Computed values

Formula & Case & Theory & r(Si–Cl) [Å] & r(Si–C) [Å] & r(C–H) [Å] \\
\hline
gaseous (CH2SiCl2)2 & name: 1,1,3,3-tetrachloro-1,3-disilacyclobutane & ωB97X-D3(BJ) & 2.039 & 1.874 & 1.090 \\